| formula | case | method | remark | result |
|---|---|---|---|---|
| step in which adsorbed CH3C(CH)CHC(CH3)CH2O and adsorbed O react to give adsorbed CH3C(C)CHC(CH3)CH2O and adsorbed OH on Ru(10-11) | - | harmonic transition-state theory on RPBE//rev-vdW-DF2 | - | log10 of the forward rate constant in s⁻¹ (200 °C, per site at unit coverages) 1.3; log10 of the forward rate constant in s⁻¹ (300 °C, per site at unit coverages) 3.5; log10 of the forward rate constant in s⁻¹ (400 °C, per site at unit coverages) 5.0; log10 of the backward rate constant in s⁻¹ (300 °C, per site at unit coverages) 4.6 |
| loss of one O atom from adsorbed OBO to the Mo(321) surface, leaving BO* and O* | - | harmonic transition-state theory on optB88-vdW//rev-vdW-DF2 | the same calculation in rev-vdW-DF2 missed its lab check on barriers | log10 of the forward rate constant in s⁻¹ (200 °C) 4.5; log10 of the forward rate constant in s⁻¹ (300 °C) 6.0; log10 of the forward rate constant in s⁻¹ (400 °C) 7.1; log10 of the backward rate constant in s⁻¹ (300 °C, per site at unit coverages) 4.5 |
| the reaction N2H4* → 2 NH2* on Rh(111) precovered with 1.9 acac per nm² | 1.57 nm² cell, acac: acetylacetonate | harmonic transition-state theory on RPBE//rev-vdW-DF2 | - | log10 of the forward rate constant in s⁻¹ (200 °C) 7.2; log10 of the forward rate constant in s⁻¹ (300 °C) 8.4; log10 of the forward rate constant in s⁻¹ (400 °C) 9.2; log10 of the backward rate constant in s⁻¹ (300 °C, per site at unit coverages) -0.8 |
| the reaction CH3CNCH* + O* → CH2CNCH* + OH* on Ir(111) | - | harmonic transition-state theory on optB88-vdW//rev-vdW-DF2 | the same calculation in rev-vdW-DF2 missed its lab check on barriers | log10 of the forward rate constant in s⁻¹ (200 °C, per site at unit coverages) 2.0; log10 of the forward rate constant in s⁻¹ (300 °C, per site at unit coverages) 3.9; log10 of the forward rate constant in s⁻¹ (400 °C, per site at unit coverages) 5.2; log10 of the backward rate constant in s⁻¹ (300 °C, per site at unit coverages) 6.3 |